the reaction Ru(C6H6)(chd)* → Ru(chd)* + C6H6* on Ru(10-15), chd: 1,3-cyclohexadiene
functional: optB88-vdW//rev-vdW-DF2
remark: the same calculation in rev-vdW-DF2 missed its lab check; no saddle, as the path falls straight to the products
energy of the proposed path's top above the adsorbed reactant: 0.00 eV
energy of the proposed path's top relative to the gas-phase reactant: -3.79 eV

reaction Al(CH3CH(CH2)CH3)(Cp)* → Al(Cp)* + CH3CH(CH2)CH3* on Al-terminated γ-TiAl(110)
functional: optB88-vdW//rev-vdW-DF2
remark: the same calculation in rev-vdW-DF2 missed its lab check; no saddle, as the path falls straight to the products
energy of the proposed path's top above the adsorbed reactant: 0.03 eV

SiHF₂* → SiF₂* + H* on the Si-terminated tetragonal MoSi₂(112) surface
functional: r²SCAN+rVV10//rev-vdW-DF2
remark: the same calculation in rev-vdW-DF2 missed its lab check; no saddle, as the path falls straight to the products
energy of the proposed path's top above the adsorbed reactant: 0.35 eV

NiF₂* → NiF* + F* step on the Ni-terminated δ-Ni₂Si(100) slab (axes b < a < c)
functional: optB88-vdW//rev-vdW-DF2
remark: the same calculation in rev-vdW-DF2 missed its lab check; a pose with a barely broken bond is lower; no saddle, as the path falls straight to the products; the top lies below the separated reactants or products
energy of the proposed path's top above the adsorbed reactant: -0.03 eV

surface reaction SiClI₃(a) → SiI₃(a) + Cl(a) on the Si termination of TiSi(210) (unit cell axes b < c < a)
functional: RPBE//rev-vdW-DF2
remark: an adsorbate has partly split; an earlier saddle may be higher; it probably has a faster way to split; no saddle was found on the path
energy of the proposed path's top above the adsorbed reactant: 0.59 eV

B–H bond cleavage in adsorbed BH on Rh(211), leaving B* and H*
functional: optB88-vdW//rev-vdW-DF2
remark: the same calculation in rev-vdW-DF2 missed its lab check; no saddle was found on the path
energy of the proposed path's top above the adsorbed reactant: 0.00 eV

the reaction Ni(CH3N(CH3)CH2C(CH3)O)(dmap)* → Ni(dmap)* + CH3N(CH3)CH2C(CH3)O* on Al/Ni-terminated NiAl(110), dmap: 1-dimethylamino-2-propoxide
functional: RPBE//rev-vdW-DF2
remark: close to its periodic image, so may depend on the cell's size; no saddle was found on the path
energy of the proposed path's top above the adsorbed reactant: 0.24 eV

splitting of chemisorbed SiH₂Cl₂ into adsorbed SiHCl₂ and a hydrogen adatom on Si-terminated C54-type TiSi₂(111)
functional: optB88-vdW//rev-vdW-DF2
remark: the same calculation in rev-vdW-DF2 missed its lab check; no saddle, as the path falls straight to the products; the top lies below the separated reactants or products
energy of the proposed path's top above the adsorbed reactant: -0.08 eV
energy of the proposed path's top relative to the gas-phase reactant: -0.50 eV

H₂* → 2 H* on acac-precovered Ir(111) (3.1 acac/nm²), 1.61 nm² cell, acac: acetylacetonate
functional: r²SCAN+rVV10//rev-vdW-DF2
remark: the same calculation in rev-vdW-DF2 missed its lab check on clean surfaces' barriers; an adsorbed state may be short-lived; only a state on top of the layer, and a chemisorbed one may have been missed; it may split as it lands; the layer has a lower arrangement that the search missed; the search may have missed a lower arrangement of the layer; no saddle, as the path falls straight to the products; the top lies below the separated reactants or products
energy of the proposed path's top above the adsorbed reactant: -0.28 eV

dissociation of adsorbed SiH₃SiH₂ into adsorbed SiH₃ and SiH₂ on the Si-terminated CoSi₂(111) surface
functional: RPBE//rev-vdW-DF2
remark: a bond is so stretched that an adsorbate may be little more than its pieces; no saddle was found on the path
energy of the proposed path's top above the adsorbed reactant: 0.14 eV

loss of one Cl atom from adsorbed WOCl₄ to the W(110) surface, leaving WOCl₃* and Cl*
functional: r²SCAN+rVV10//rev-vdW-DF2
remark: the same calculation in rev-vdW-DF2 missed its lab check; it probably has a faster way to split; no saddle, as the path falls straight to the products; the top lies below the separated reactants or products
energy of the proposed path's top above the adsorbed reactant: -0.03 eV
energy of the proposed path's top relative to the gas-phase reactant: -5.35 eV

the reaction Mo(cyclo[CCHCHCHCHCH])* → Mo* + cyclo[CCHCHCHCHCH]* on Mo(111)
functional: r²SCAN+rVV10//rev-vdW-DF2
remark: the same calculation in rev-vdW-DF2 missed its lab check; no saddle was found on the path
energy of the proposed path's top above the adsorbed reactant: 1.19 eV

ScI* → Sc* + I* step on the mixed Al–Sc-terminated Al₃Sc(111) slab
functional: RPBE//rev-vdW-DF2
remark: no saddle was found on the path
energy of the proposed path's top above the adsorbed reactant: 0.94 eV

the reaction Al(CH3)3* → Al(CH3)2* + CH3* on Al/Co-terminated CoAl(110) precovered with 14.3 Al per nm², 0.91 nm² cell
functional: rev-vdW-DF2
remark: this method missed its lab check on clean surfaces' barriers; an adsorbed state may be short-lived; it may split as it lands; no saddle, as the path falls straight to the products; DFT didn't follow the whole path; the top lies below the separated reactants or products
energy of the proposed path's top above the adsorbed reactant: -0.06 eV

surface reaction Mo(NH)Cl₄(ads) → Mo(HCl)NCl₃(ads) on Mo/N-terminated β-Mo₂N(001)
functional: rev-vdW-DF2
remark: this method missed its lab check; no saddle was found on the path; the top lies below the separated reactants or products
energy of the proposed path's top above the adsorbed reactant: 1.26 eV

MoOCl* → MoO* + Cl* on the Si-terminated Mo₅Si₃(110) surface
functional: RPBE//rev-vdW-DF2
remark: no saddle, and the path may rise further
energy of the proposed path's top above the adsorbed reactant: 0.14 eV

Ta(HF)(NH)F₄* → Ta(NH)F₄* + HF* on the N-terminated ε-TaN(101̄1) surface
functional: RPBE//rev-vdW-DF2
remark: a bond is so stretched that an adsorbate may be little more than its pieces; freeing the products takes more than this barrier; no saddle was found on the path; a reactant or product has no intact minimum; the top lies below the separated reactants or products
energy of the proposed path's top above the adsorbed reactant: -0.13 eV

reaction Al(CH3CH(CH2)CH3)3* → Al(CH3CH(CH2)CH3)2* + CH3CH(CH2)CH3* on Al-terminated θ-CuAl2(001)
functional: RPBE//rev-vdW-DF2
remark: no saddle, as the path falls straight to the products; the reactant is unbound in this method, so this means little
energy of the proposed path's top above the adsorbed reactant: 0.31 eV

reaction Ti(NH2)CpCl2* → Ti(HCl)Cp(NH)Cl* on N/Ti-terminated TiN(100)
functional: RPBE//rev-vdW-DF2
remark: no saddle, and the path may rise further; the top lies below the separated reactants or products
energy of the proposed path's top above the adsorbed reactant: 2.23 eV

the reaction SiBr3* → SiBr2* + Br* on Si-terminated NbSi2(10-12)
functional: r²SCAN+rVV10//rev-vdW-DF2
remark: the same calculation in rev-vdW-DF2 missed its lab check; no saddle was found on the path
energy of the proposed path's top above the adsorbed reactant: 0.11 eV

surface step Ir(C₂H₄)(ads) → Ir(ads) + C₂H₄(ads) on IrAl(110) with mixed Al/Ir termination
functional: r²SCAN+rVV10//rev-vdW-DF2
remark: the same calculation in rev-vdW-DF2 missed its lab check; no saddle was found on the path
energy of the proposed path's top above the adsorbed reactant: 1.14 eV

the reaction RuH2(PF3)* → RuH2* + PF3* on Ru/Si-terminated CsCl-type RuSi(110)
functional: r²SCAN+rVV10//rev-vdW-DF2
remark: the same calculation in rev-vdW-DF2 missed its lab check; no saddle was found on the path
energy of the proposed path's top above the adsorbed reactant: 0.63 eV

the reaction SiI2OC(CH3)(CHC(CH3)(O))* → SiIOC(CH3)(CHC(CH3)(O))* + I* on Ni/Si-terminated NiSi(111)
functional: rev-vdW-DF2
remark: this method missed its lab check; no saddle was found on the path
energy of the proposed path's top above the adsorbed reactant: 0.20 eV

the reaction Al(CH3CH(CH2)CH3)I* → Al(CH3CH(CH2)CH3)* + I* on Al-terminated Al3Ta(110)
functional: optB88-vdW//rev-vdW-DF2
remark: the same calculation in rev-vdW-DF2 missed its lab check; no saddle was found on the path
energy of the proposed path's top above the adsorbed reactant: 0.35 eV